First-principles data

tetragonal TaAu₂Cu [P4mm, tetragonal] by r²SCAN → lattice constant a 2.871 Å, lattice constant c 7.791 Å, density 16.51 g/cm³, mean distance to the nearest neighbour 2.736 Å, shortest distance between two atoms 2.677 Å
rock-salt zirconium carbide [Fm3̄m, cubic], Cd(Zr), x_Cd = 6.25% by HSE06 → density of states within about 0.4 eV of the Fermi level 0.187 states/eV per atom
hexagonal Hf₃Zr₃CoAl₂ [P6̄2m, hexagonal] by PBEsol+DMFT → largest lasting moment of a d shell in the paramagnet 0.071 μB, largest instantaneous moment of a d shell 1.443 μB, mass enhancement of the quasiparticles 1.025
stannite Cu₂HgSiTe₄, Cl(Te), 1/16 substitution by r²SCAN → lattice constant a 6.130 Å, lattice constant c 11.93 Å, mean distance from the doped site to its 4 nearest neighbours 2.706 Å, change in volume per atom -0.021 %
orthorhombic LaCrS₃ [Pnma, orthorhombic], (001) facet, 13.0 Å thick by HSE06 → largest spin moment on one atom 3.014 μB
monoclinic AcCN₂F [P2₁/m, monoclinic], B(C), 1/6 substitution by PBEsol → calculated widest gap near the Fermi level 3.265 eV, calculated gap between filled and empty levels 0.000 eV
monoclinic Pb₂CdSeTe₂ [C2/m, monoclinic], (110) facet, 8.3 Å thick by PET-OMat-S (machine-learned potential) → surface energy 0.14 J/m2
orthorhombic Ti₄TaNbP₂ [Amm2, orthorhombic] by N12 → formation energy -0.97 eV/atom